Computed values

Crystal; Space group; Method; Electron effective mass [m_e]
In4Si3GeO14; No. 166; PBE; 0.24